Computed values

When Mo2SSe3 (space group P-3m1, no. 164) is calculated with r2SCAN+D3(BJ), the unit-cell parameter a is 3.268 Å, the c-axis length is 25.68 Å, the mass per unit volume is 6.446 g cm⁻³, the average distance from each atom to its closest neighbor is 2.486 Å, the minimum distance from Mo to its nearest neighbors is 2.416 Å and the first-shell Mo bond distance (max.) is 2.526 Å.

When NiSe2 (space group Pa-3) (+3% biaxial strain in the (111) plane) is calculated with DFT-PBE, the D(E) averaged from about 0.4 eV below to about 0.4 eV above EF is 0.638 states/eV per atom.

We ran HSE06@PBE on In3GaSe4 (space group P3m1, no. 156) (+1% biaxial strain in the (0001) plane) and found that its calculated direct gap Eg,dir is 0.680 eV.

We ran DFT-PBE on Cd2Bi (space group P6/mmm, no. 191) and found that its mass per unit volume is 8.898 g cm⁻³, its average distance from each atom to its closest neighbor is 3.093 Å, its unit-cell parameter a is 5.053 Å, its c-axis length is 3.661 Å and its average of the 11 shortest interatomic distances from the Cd site is 3.340 Å.

We ran DFT (LDA) on a freestanding sheet of SnGeS2 and found that its VBM depth below vacuum is 5.11 eV.

When PbZnSe2 (space group P3m1, no. 156) is calculated with GLLB-SC, the hole effective mass (harmonic mean over directions) is 0.494 mₑ.

When Ca4FeTaO8 (space group Cmmm) (on the lattice of Sr4FeTaO8) is calculated with DFT-PBEsol, the average distance from each atom to its closest neighbor is 2.077 Å and the average of the 9 shortest interatomic distances from the Ca site is 2.667 Å.

When MgTi11Si8 (space group P4/m, no. 83) is calculated with DFT-r2SCAN, the D(E) averaged from about 0.4 eV below to about 0.4 eV above EF is 0.687 states/eV per atom.

We ran Stillinger-Weber (force field) on Zn6S3SeTe2 (space group P3m1, no. 156) and found that its isotropic shear modulus μ (Hill approximation) is 35.44 GPa, its E_VRH is 95.07 GPa, its elastic stiffness c11 is 175.9 GPa, its elastic stiffness c12 is 89.10 GPa, its elastic stiffness c13 is 66.23 GPa and its elastic stiffness c33 is 125.4 GPa.

When KScSn2O6 (space group Amm2, no. 38) is calculated with DFT-PBE, the electron effective mass is 0.22 mₑ.

When Sr3Hf2SnO9 (space group P4/mmm, no. 123) is calculated with HSE06@PBE, the calculated band gap is 4.72 eV.

We ran PW91 on Mn2CoNiSb2 (space group R3m) (at 12 GPa) and found that its net magnetic moment μ is 1.17 μB per atom.

When Nb2WVO8 (space group C2/m, no. 12) is calculated with DFT-PBEsol (remark: not the ground state), the D(E) averaged from about 0.4 eV below to about 0.4 eV above EF is 0.544 states/eV per atom, the spin polarisation near the Fermi level is 11.12 % and the maximum local spin moment is 1.764 μ_B.

When Al3As2Sb (space group P3m1, no. 156) is calculated with DFT-r2SCAN, the elastic stiffness c13 is 33.54 GPa, the elastic stiffness c33 is 138.1 GPa, the elastic stiffness c44 is 34.93 GPa, the Voigt-Reuss-Hill Poisson ratio ν_VRH is 0.253, the Vickers hardness predicted by an empirical model is 5.996 GPa and the speed of sound (longitudinal, polycrystalline) is 5.545 km s⁻¹.

We ran r2SCAN+rVV10 on RuCoPtIr (space group P4mm) (on the lattice of RuCoPtNi) and found that its D(E) averaged from about 0.2 eV below to about 0.2 eV above EF is 0.847 states/eV per atom, its mean Fermi velocity ⟨vF⟩ is 4.430 10⁵ m/s, its spin polarisation near the Fermi level is -27.14 % and its maximum local spin moment is 1.682 μ_B.

When LaYAl2O6 (space group P4/mmm, no. 123) is calculated with DFT-PBE, the isotropic shear modulus μ (Hill approximation) is 131.2 GPa, the E_VRH is 321.9 GPa, the elastic stiffness c11 is 343.0 GPa, the elastic stiffness c12 is 127.9 GPa and the elastic stiffness c13 is 120.9 GPa.